adsorbed SiH₄ on NiSi(111) (mixed Ni/Si termination, CH₂CHCH₂ precoverage 1.7 nm⁻²), 1.16 nm² cell; r²SCAN+rVV10//rev-vdW-DF2 (remark: the same calculation in rev-vdW-DF2 missed its lab check on clean surfaces; it may split as it lands); adsorption energy (negative values indicate binding): -0.42 eV
amorphous In-Ga mixed oxide with a molar In-to-Ga ratio of 1:2, O atom (bonded to 2 In and 2 Ga; 3.08 Å from the defect) at interstitial H (charge -1; as H on metal; nearest metals In at 1.7 Å, In at 2.3 Å, Ga at 3.0 Å, In at 3.1 Å and Ga at 3.1 Å); HSE06 on r²SCAN geometries (remark: such values missed their lab check; a learned potential made the glass; usually not the lowest form at this charge); nuclear quadrupole coupling constant C_Q of ¹⁷O: -3.50 MHz
2H-WS₂ (#194), C(S)–C(S) pair, 2H polytype, at the measured lattice, charge -1, D3h symmetry, local vibrational mode: the 4th highest of 5, shared by the defect's C and C; r²SCAN; mode frequency (harmonic): 509 cm⁻¹; harmonic LVM frequency ω of the doubly ¹³C-labeled defect (both ¹²C replaced): 492 cm⁻¹
ordered Ga₀.₂₅Al₀.₇₅P (#215), Zr(Al), an ordered alloy; r²SCAN; closest zirconium–phosphorus distance, charge state 0: 2.53 angstrom; Zr dopant offset from the lattice site at q = 0: 0.01 angstrom
added fluorine atom in amorphous W₆₄B₂₀N₁₆, in one cell, at the most stable site, with nearby atoms W 2.12, W 2.25, W 2.39 Å away, without zero-point energy; RPBE on rescaled r²SCAN geometries (remark: not checked against measurements; a site's energy may be too low, if the glass itself settled; a most stable site has a host atom moved to another place, and a lower one may have been missed; a learned potential made the glass); lowest site solution energy per atom referenced to gaseous F₂: -2.69 eV
(100) surface of silicon, initially bare with p(2×2) buckled dimers, after addition of 13.5 fluorine atoms per square nanometer, one impact of a neutral 15 eV Ar atom, incident along the normal, aimed at a point 0.1 Å from the middle of the widest gap between the top atoms, on a line that passes 1.44 Å from F 0.5 Å below the top and 0.89 Å from Si 3.5 Å below the top, slab at 0 K, at the moment of the greatest force on the projectile; PBEsol on r²SCAN geometries (remark: not checked against measurements; one trajectory, not a mean); potential energy with respect to the substrate at rest and the projectile at infinite separation: 8.88 eV
4H-SiC, V(Si)–P(Si) pair, on the hexagonal site of Si and the quasi-cubic site of Si, net spin 2 μB at charge -1 and 1 μB at charge -2; r²SCAN (remark: such energies were too low in their lab check); E_em^vert (e⁻ capture, initial q = -1): 0.38 eV; E_abs for electron photoemission to the conduction band from q = -2 (vertical): 0.93 eV; vertical emission energy for recombination of a valence band hole with the defect in charge state -2: 1.67 eV; vertical optical transition energy for hole ionization at q = -1: 2.22 eV
ZrSi₂ (#63), vacancy-mediated migration of bismuth, on Si's site, paired with a vacancy of Si, axes c < a < b; PBEsol on r²SCAN geometries (remark: the same calculation in r2SCAN missed its lab check); diffusion activation energy at constant vacancy concentration: 0.56 eV
hydroxylated anatase TiO2(001), with 4.7 terminal OH per nm², Ti atom (in C12H21O2Ti; bonded to 2 O and 5 C, and to O of the surface) of the adsorbed product of the step O-H* + Ti(C5Me5)(OMe)3 → O-Ti(C5Me5)(OMe)2* + MeOH, coverage 0.78 per nm²; r²SCAN on r²SCAN+rVV10 geometries (remark: the real surface's full reconstruction is left out; the product may have lower forms); ground-state QTAIM charge of Ti: 2.08 e; Bader charge on Ti in the core-hole state, including the charge of the hole: 1.82 e; ΔN_Bader of the adsorbate (core-hole state minus ground state, overestimates charge transfer): 0.24
amorphous SiOCN with 11 at.% H (Si₄₀O₄₀N₁₈C₁₀H₁₄ model), reaction Si-C + HCl → Si-Cl + H-C of one molecule with one Si-C bond, at one 2.03 Å bond picked for a low transition state, with the attacked Si bonded to 1 O, 1 N and 2 C, and the leaving C to 4 Si at angles of 99°, 115° and 116° to the bond; rev-vdW-DF2 on r²SCAN+rVV10 geometries (remark: the same calculation in r2SCAN+rVV10 missed its lab check on reaction energies; the glass is a bond-switching model); Δ_rE relative to the infinitely separated molecule and glass, negative if exoergic: 0.17 eV
gas-phase proton-transfer reaction SiH₂I₂ + CH₃SH → SiHI₂SCH₃ + H₂; transition-state theory with Eckart tunneling on ωB97M-V//ωB97X-D3(BJ) (remark: this method missed its lab check on rates); log10 rate constant (cm3 molecule-1 s-1, 100 °C, high-P limit): -38.2; log10 rate constant (cm3 molecule-1 s-1, 200 °C, high-P limit): -33.3; log10 rate constant (cm3 molecule-1 s-1, 300 °C, high-P limit): -30.1; log10 rate constant (cm3 molecule-1 s-1, 400 °C, high-P limit): -27.7
ZnSe, C(Zn); HSE06 (remark: a charge may not be stable; a further charge may be stable); minimum stable charge state: -2 e